{"compound": "fluorinated monoclinic HfO2(-111) surface (18.3 F/nm²)", "system": "C atom (bonded to 3 H and Al; one of 2 alike) of intact adsorbed AlMe2Cl, coverage 0.76 per nm²", "method": "HSE06 ΔSCF on r2SCAN+rVV10 geometries", "remark": "its lab check passed, but had no case like this; the surface is metastable, as it has a lower form; a bond of the surface opens", "BE(C 1s) relative to E_vac of the surface prior to adsorption (single-line experimental calibration) [eV]": 288.90}
{"compound": "near-interface Ge dangling-bond defect backed by one Ge and two Si at SiO2 on relaxed Si0.5Ge0.5(001)", "system": "0.5 Å into the Si0.5Ge0.5 from interface 2, total charge 0, reaction: Ge• + HCl → Ge-Cl + H", "method": "r2SCAN", "remark": "one path at one site in one model; a route with other bond changes is lower; the released atom ends up bonded, not free; not checked against measurements", "relative energy of the transition state (zero: separated neutral dangling bond and HCl gas molecule) [eV]": 1.07}